Simulation summary

a free-standing (011) film of 8 cation layers cut from polar orthorhombic (Pca21) Hf0.5Zr0.5O2, polar axis c, Hf and Zr in alternate planes, with 1 × (O replaced by NH) on each face per 37 Å² cell by r²SCAN+rVV10 (remark: not checked against measurements; the bare film is only metastable; it may have no barrier to the lower form; sensitive to the arrangement of H; only metastable) => ionization energy shift with respect to the bare film (referenced to the bulk band edge, average of both faces) -0.10 eV
a free-standing (011) film of 8 cation layers cut from polar orthorhombic (Pca21) HfO2, polar axis c, 1×2 cell, with 3 × (OH⁻ added on the positive face and H⁺ added on the negative face) per 74 Å² cell by r²SCAN+rVV10 (remark: not checked against measurements; the bare film is only metastable; it may have no barrier to the lower form; sensitive to the arrangement of H; only metastable) => ionization energy shift with respect to the bare film (referenced to the bulk band edge, average of both faces) 0.47 eV
free-standing (100) slab of antipolar orthorhombic (Pbca) ZrO<sub>2</sub> with 6 cation layers, Miller indices referred to a 10.1 × 5.3 × 5.1 Å cell, 2 HF adsorbed per 27 Å² surface cell on each side by HSE06 on r²SCAN+rVV10 geometries (remark: not checked against measurements; the bare film is only metastable; sensitive to the arrangement of H) => ionization energy shift with respect to the bare film (referenced to the bulk band edge, average of both faces) 0.36 eV